- orthorhombic RhNiCu2Al4 intermetallic [Imm2, No. 44]: HSE06 (remark: doubtful: it includes the strain energy of another functional's geometry) energy of formation -0.6 eV per atom
- monoclinic C2H6Mg [P2_1/c, No. 14]: rVV10 energy of formation -0.1 eV per atom
- hexagonal ordered Ba0.5Ca0.5Si2 [P6/mmm, No. 191]: WC (remark: doubtful: it includes the strain energy of another functional's geometry) energy of formation -0.4 eV per atom
- Hg2Zn4SSe5 [Cm]: PBEsol energy of formation -0.5 eV per atom
- monoclinic Cu3PtZn intermetallic [C2/c, No. 15]: PBEsol energy of formation -0.2 eV per atom
- trigonal rubidium silver thallium selenide RbAg2TlSe2 [P-3m1, No. 164], P-3m1-type order, 62% pairs of dissimilar atoms: PBEsol energy of formation -0.4 eV per atom
- CoNiGeSi3 [R3m]: LDA (remark: doubtful: it includes the strain energy of another functional's geometry) energy of formation -0.4 eV per atom
- PbNS3 [R-3]: rev-vdW-DF2 energy of formation 0.1 eV per atom
- orthorhombic Na3SbTe4 [Cmmm, No. 65]: PBEsol energy of formation -0.5 eV per atom
- monoclinic Ca3MgZn2N2P2 [Pm, No. 6]: HSE06 (remark: doubtful: it includes the strain energy of another functional's geometry) energy of formation -0.8 eV per atom
- tetragonal Co4Pt5In intermetallic [P4/mmm, No. 123]: HSE06 (remark: doubtful: the cell isn't fully relaxed) energy of formation -0.5 eV per atom
- rhombohedral palladium indium tin oxide PdIn2SnO6 [R3, No. 146]: r²SCAN energy of formation -1.4 eV per atom